DFT results

CuLaAs (space group P6$_3$/mmc), fixed LaAgAs cell / HSE06 / softest optical mode frequency at q = 0 (negative if unstable): 82.04 cm^-1
Pd$_2$Co$_3$Fe (space group P2/m) / PBEsol+DMFT / largest long-lived d-shell local moment in the paramagnetic state: 2.351 μB / largest instantaneous d-shell moment m$_{inst}$: 2.663 μB
ZnIrLa (space group P$\bar{6}$m2) / rev-vdW-DF2 / bulk elastic modulus: 96 GPa
LaInTe2 (space group R3m) / PBEsol / bulk elastic modulus: 30 GPa
Al$_3$CuAs$_2$Se$_2$ (space group P$\bar{4}$m2) / r2SCAN / lattice constant a: 3.974 Å / c lattice constant: 11.26 Å / density ρ: 4.221 g/cm3 / mean nearest-neighbour distance: 2.431 Å
Sn$_2$Au$_2$InAg (space group R3m) / r2SCAN / ρ × λ parallel to the c axis: 15.18 10⁻¹⁶ Ω m²
AlTa$_2$C (space group R3m) / r2SCAN / density ρ: 11.66 g/cm3 / mean nearest-neighbour distance: 2.341 Å / lattice constant a: 3.068 Å / c lattice constant: 21.01 Å / average nearest-neighbor distance at the 12-coordinate Al site: 2.960 Å [observed: AlTa2C (P63/mmc): density 11.46 g/cm³]
Na$_2$Cs$_2$OI$_2$ (space group I4/mmm) / r2SCAN / average electron effective mass: 0.33 m_e
WTeCl$_4$ (space group P$\bar{1}$) / rVV10 / softest optical mode frequency at q = 0 (negative if unstable): 33.05 cm^-1
Ge3Si5 (space group I-42m) / SCAN+rVV10 / volume: 20.7 Å³ per atom
AgVTi$_2$ (space group P4$_2$/mmc) / PBEsol+DMFT / largest long-lived d-shell local moment in the paramagnetic state: 0.624 μB / largest instantaneous d-shell moment m$_{inst}$: 2.118 μB / quasiparticle mass enhancement 1/Z: 1.398
ZrK$_2$TeO$_6$ (space group Fm$\bar{3}$m) / PBEsol (remark: doubtful) / hole effective mass (harmonic mean over directions): 1.421 m_e